{"compound": "Ru(0001), with a full layer of H in fcc hollows", "system": "surface Ru atom (bonded to 2 H and 9 Ru, and to Br of the adsorbate; level with the adsorbate-free surface's top heavy atom; one of 3 alike) beside reacted Br2 (split into 2 × Br (on Ru)), coverage 0.99 per nm²", "method": "r2SCAN on r2SCAN+rVV10 geometries", "remark": "other products may be lower", "Q_Bader of Ru (ground state) [e]": 0.19, "net Bader charge of the core-ionized ruthenium atom, core-hole charge included [e]": -0.12}